Calculated properties

| formula | system | method | remark | result |
|---|---|---|---|---|
| Si(001)-2×1 with all other surface sites capped by H | band of the symmetric C-H stretch of CH3 bonded to Si (one mode per cell) at the reacting site after the step SiH3CH3(g) → SiH2CH3* + H* (at the two atoms of one dimer (bare Ge and bare Ge)), slab model with a cell area of 2.4 nm² | r2SCAN+rVV10 | the product may have lower forms | mean length of the stretching bonds 1.093 Å; Cartesian force constant between the bond's two atoms (along the bond) 30.3 eV/Å² |
| amorphous SiO2 slab bearing 4.1 OH per square nanometer of surface | band of the Si-O stretch of O bonded to Hf and Si (mixed with the symmetric Hf-O stretch of O bonded to Hf and Si; motion of the slab's own bonds; the higher in wavenumber of 2 such; one mode per cell) at the reacting site before the step O-H* + (O)2HfCl2* → (O)3HfCl* + HCl (earlier: HfCl4 binds at O-H and loses Cl as HCl, then the grafted group loses Cl as HCl to another O-H), slab model with a cell area of 1.5 nm² | PBEsol | one small patch, and a learned potential made the glass | mean length of the stretching bonds 1.610 Å |